## barium hexafluorostannate in R-3
DD-r²SCANH with spin-orbit coupling results
difference between the lowest direct and fundamental band gaps (E_dir − Eg) in DD-r2SCANH: 0.03 eV